crystal, space group, system, theory, remark, result
In cluster (n = 4) deposited on α-cristobalite SiO2(101) with 4.9 Q³ (single) silanols per nm², -, not reacted with the substrate, PBEsol, "the same calculation in r2SCAN+rVV10 missed its lab check; a larger cell may hold a lower, longer shape; the flat form isn't level", energy of the heaped or upright form less the flat-lying form 0.16 eV
gaseous IrF2Cl2⁻, -, "triplet, anion of: dichlorodifluoroiridium", B2GP-PLYP-D3(BJ)//ωB97X-D3(BJ), "the singlet is spin-contaminated, so the true gap is probably about twice this", singlet–triplet electronic energy gap (ES − ET) 0.40 eV
HfSiO4, I41/amd, "vacancy of Hf, charge -3, spin 1/2, about Cs symmetry, nucleus: Si with 4 O at 1.60 to 1.69 Å, 1.69 Å from the atom with the most spin", HSE06, this charge is never the stable one; the isotropic part lacks core polarization, smallest-magnitude principal value of the ²⁹Si hyperfine tensor 31.0 MHz; intermediate-magnitude principal value of the ²⁹Si hyperfine tensor 33.6 MHz; silicon-29 hyperfine interaction along the principal axis of strongest coupling 34.3 MHz
amorphous HfO2 surface with an OH density of 6.7 nm⁻², -, "reaction Hf(NMe2)4 → HfC8H24N4(H)* (in which the surface's O-H bond parts, with what it took from the surface in brackets; Hf(NMe2)4 = tetrakis(dimethylamido)hafnium) at a full inhibitor layer of butanethiol (bound by BuSH + OH* → C4H9S* + H2O; 3.3 per nm²), simulation cell cross-section 1.19 nm²", r²SCAN+rVV10, not checked against measurements; one patch of a glass that a learned potential made, "reaction energy with the products still adsorbed, referenced to the separated reactants -1.75 eV"
formation of Ta(SiH2Cl)(CH3)3Cl from Ta(CH3)3Cl2 and SiH2 via gas-phase insertion, -, -, CCSD(T)//ωB97X-D3(BJ), the same calculation in ωB97M-V missed its lab check on transition metals' reaction enthalpies; the bond is only partly broken in the product, heat of reaction ΔH at 298 K -147.2 kJ mol⁻¹
beta-Si3N4, P63/m, "As on N's site, 6h N site, neutral, As relaxed off the site", PBEsol, its small supercell probably lowers the symmetry, closest As···Si contact distance among Si atoms adjacent to As or to its site before relaxation 2.19 angstrom; As–Si bond-stretching force constant (closest Si atom among the neighbours of As and of its original site) 15.5 eV/Å²; As–Si distance for the 2nd to 3rd nearest Si atoms among the neighbors of As and of its initial site 2.21 angstrom; As–Si stretching force constant for the 2nd to 3rd nearest Si atoms among the neighbors of As and of its initial site 14.5 eV/Å²
V_O defect in amorphous InGaZnO4 with a low density of 4.75 g/cm³, -, independent structural model 1 with 168 atoms, DD-PBE0, a learned potential made the glass; not checked against measurements, "long-range diffusion barrier relative to the most stable site, q = +2 1.55 eV"
"Si(100)-(2×1), with one OH and one H on each dimer, and every OH on the same side of the row", -, "etch step (*Si)2(*SiH)Si(OH) + HBr(g) → (*Si)2(*SiH)SiBr + H2O(g) (HBr replacing OH), 1.18 nm² cell", ωB97M-V//r²SCAN+rVV10, r2SCAN+rVV10 missed its lab check on barriers; a higher saddle may lie on the way; the saddle covers only a later part of the step; the saddle covers only part of the step, "Ea,rev (from the adsorbed products) 0.70 eV"
(30-32)[1-210] symmetrical tilt boundary in hexagonal close-packed ruthenium, -, -, r²SCAN + Landauer transport, this method missed its lab check, resistance-area product 0.684 fΩ m²; mean electron reflection probability 51.4 %; area-normalized Landauer conductance 0.7511 ×10¹⁵ S/m²
(110) face of bare molybdenum, -, "ordered monolayer of the alkyne C20H38 (R-C≡CH → RCC* + ½ H2, R = octadecyl)", optB88-vdW on rev-vdW-DF2 geometries, this kind of calculation missed its lab check, SAM packing density with the lowest energy per adsorbate (3.58 vs 4.09 vs 4.77) 3.58 molecules/nm²
NbNiP2, Pnma, "r2SCAN-relaxed structure, b < a < c", HSE06, -, mean Fermi velocity vF 5.04 ×10⁵ m/s
bare copper(111), -, "reaction RuCp2 → C10H9Ru* + H* (by C-H scission; RuCp2 = bis(cyclopentadienyl)ruthenium) at a full inhibitor layer of acetylacetone (enol) (bound by Hacac → C5H7O2* + ½ H2; 2.7 per nm²), less one molecule per cell,, simulation cell cross-section 1.48 nm²", r²SCAN+rVV10, "the inhibitors move aside, over an unknown barrier", Bader charge of the reacting Cu atom at the transition state 0.18 e; Bader charge of the reacting C atom at the transition state -0.28 e; Bader charge of the reacting H atom at the transition state -0.07 e
ZrSiO4, I41/amd, "Na interstitial defect (Na_{i}), in the most stable geometry along its diffusion pathway", r2SCAN, not checked against measurements, "P_min (q = +1, EF at VBM), lowest principal value of the elastic dipole tensor Pij (P > 0 for expansion) 3.3 eV; intermediate principal value of the force dipole tensor (elastic dipole, positive for dilation of the crystal) in the +1 charge state, EF at the valence band top 10.6 eV; largest principal elastic dipole component, q = +1, Fermi level referenced to and set at the VBM (positive sign for lattice dilation) 16.7 eV"
polar o-phase (Pca21) ZrO2 (001) film with 6 layers of metal ions and vacuum on both sides, -, "polar direction c, strained +3% along both in-plane directions, compensating ions added per 28 Å² cell: 1 OH⁻ on the positive side, 1 H⁺ on the negative side", one-shot HSE06 on r²SCAN+rVV10 orbitals and geometries, not checked against measurements; sensitive to the arrangement of H; the k-mesh can miss a band edge, "χ (bulk CBM, P⁺ surface) 1.92 eV; electron affinity χ of the negatively poled surface, referenced to the bulk conduction band minimum 1.43 eV"
CoSi, P213, "C atoms randomly occupying interstitial sites, defect-to-lattice-site ratio 3.1:100", PBEsol, the interstitials may not be on their most stable site, "RMS atomic displacement from lattice sites 0.10 angstrom; largest principal strain against the perfect crystal at equal volume (in any cell, uncertain by up to 2 points) 0.7 %; mean number of silicon neighbours around an interstitial 3.1; mean number of cobalt neighbours around an interstitial 3.1"